With HSE06 on r2SCAN+rVV10 geometries, we obtain for w-ZnS:Ca with Ca at 33.3% of cation sites (zero stress, single Zn$_{32}$Ca$_{16}$S$_{48}$ SQS, lowest-energy unconstrained switching path found, 48 f.u. reversed) a calculated E$_{gap}$ (at the transition state) of 3.3 eV. With r2SCAN+rVV10, we obtain for Al,Y-codoped polar orthorhombic (Pca2_1) HfO$_2$ with Al on 3.12% and Y on 3.12% of the cation sites and compensating vacancies on 1.56% of the O sites (stress-free, Hf$_{30}$AlYO$_{63}$ SQS supercell, one configuration) (remark: not checked against measurements) a calculated E$_{gap}$ (counting any defect levels) of 4.2 eV. Calculations on polar orthorhombic (Pca21) ZrO2 with Al on 3.12% of the cation sites and Cl on 1.56% of the anion sites (stress-free, one quasi-random Zr31AlO63Cl cell, uniform polarization reversal through the tetragonal structure) with HSE06 on r2SCAN+rVV10 geometries yield a calculated E$_{gap}$ (at the transition state) of 5.6 eV. With HSE06 on r2SCAN+rVV10 geometries, we obtain for perovskite BaZrO3 with 1 Nb for Zr and 1 N for O in 8 formula units (lowest arrangement found, stress-free, space group P4) (remark: not checked against measurements) a calculated E$_{gap}$ of 3.8 eV. Calculations on layered hexagonal (held flat) BeO with Mg on 25% of the cation sites (stress-free, one quasi-random Be36Mg12O48 cell) with r2SCAN+rVV10 (remark: the same calculation in HSE06 missed its lab check) yield a calculated E$_{gap}$ (counting any defect levels) of 5.5 eV. Calculations on an antiparallel bilayer of MgCl2 on PtS2 in AbC BaC stacking (sites lettered from the bottom, anions in capitals, strained to a common lattice) with HSE06 on r2SCAN+rVV10 geometries (remark: not checked against measurements) yield a calculated E$_{gap}$ of 2.6 eV. With r2SCAN+rVV10, we obtain for antipolar o-ZrO$_2$ (Pbca) containing 6.25% Al and 3.12% Si on a cation basis plus compensating V_O on 1.56% of the O sublattice (stress-free, Zr$_{29}$Al$_2$SiO$_{63}$ SQS supercell, one configuration) (remark: not checked against measurements) a calculated E$_{gap}$ (counting any defect levels) of 4.0 eV. Calculations on orthorhombic antipolar HfO$_2$ (space group No. 61, Pbca) containing yttrium on 6.25% and niobium on 6.25% of its cation sites (epitaxially strained to the (001) plane of the polar phase at +2% biaxial strain, in its own lowest-energy orientation, single Hf$_{28}$Y$_2$Nb$_2$O$_{64}$ SQS) with DFT-LDA (remark: not checked against measurements) yield a calculated E$_{gap}$ (counting any defect levels) of 3.1 eV. With r²SCAN, we obtain for Mg/Ti co-doped zinc-blende Al$_{0.75}$Sc$_{0.25}$N (8.33% Mg and 8.33% Ti, as fractions of cation sites) (stress-free, Al$_{28}$Sc$_{12}$Ti$_4$Mg$_4$N$_{48}$ SQS supercell, one configuration) (remark: the same calculation in HSE06 missed its lab check) a calculated E$_{gap}$ (counting any defect levels) of 2.5 eV. With HSE06 on r2SCAN+rVV10 geometries, we obtain for (Mg, Hf) co-doped layered hexagonal AlN with 8.33% Mg and 8.33% Hf on the cation sites, layers held flat (in-plane lattice fixed to that of wurtzite (0001) at +1% biaxial strain, one Al$_{40}$Mg$_4$Hf$_4$N$_{48}$ special quasirandom structure) (remark: this method missed its lab check) a calculated E$_{gap}$ (counting any defect levels) of 3.1 eV. Calculations on wurtzite GaN with As on 4.17% of the anion sites (stress-free, Ga48N46As2 cell) with HSE (remark: this method missed its lab check) yield a calculated E$_{gap}$ (counting any defect levels) of 2.5 eV. With HSE06 on r2SCAN+rVV10 geometries, we obtain for polar orthorhombic (Pca21) HfO2 with Ti on 6.25% of the cation sites ((001) film at +2% biaxial strain, one quasi-random Hf30Ti2O64 cell, lowest unconstrained path found for polarization reversal in 32 formula units) a calculated E$_{gap}$ (at the transition state) of 4.8 eV. With HSE06 on r2SCAN+rVV10 geometries, we obtain for polar orthorhombic (Pca21) HfO$_2$ with La on 12.5% of the cation sites and compensating vacancies on 3.12% of the O sites ((001) film with ε$_{xx}$ = ε$_{yy}$ = -2% in the film plane, one Hf$_{28}$La$_4$O$_{62}$ SQS supercell, homogeneous reversal via space group Pbcm, O atoms traversing the cation planes) (remark: the polar phase is strongly distorted) a calculated E$_{gap}$ (at the transition state) of 4.5 eV.